crystal; space group; case; theory; remark; calculated E_g^dir [eV]
Cs2TiClBr5 (100) surface; I4mm; film thickness 14.9 Å; HSE06; -; 2.800
IrCuO4 (110) surface; I4_1md; film thickness 8.8 Å; HISS; doubtful; 0.424
B2CS (110) surface; I-42d; film thickness 7.3 Å; HSEsol; -; 1.668
RbScHgBr6; P312; (11-20) surface, 10.6 Å film; HSEsol; -; 3.223
In2AlAs3 (110) surface; C222_1; film thickness 5.6 Å; HSE06; doubtful: the cells may differ in a second way, such as a distortion that only some of them made, so their differences needn't come from the stated change; 1.201
SnSi3C2Ge2 (110) surface; Fmm2; film thickness 4.9 Å; HSE06; -; 1.390
Cd2HgSe2Te; Cm; -; HISS; -; 1.115
YWN3 (010) surface; C2/m; film thickness 7.1 Å; HSE06; -; 1.924